Computed values

| Crystal | Case | Functional | Length of the new O-H bond in the product [Å] |
|---|---|---|---|
| α-cristobalite SiO2 cut along the (101) plane and hydroxylated to 4.9 Q³ Si–OH groups per nm² | etch step (*O)GeF3 + HCl(g) → *OH + GeClF3(g) (HCl breaking the last Ge-O back bond; once the site has reacted with 2 HF; Ge in place of the reacting Si atom; the site also has a dative bond to *OH), 1.63 nm² supercell | r2SCAN+rVV10 | 0.97 |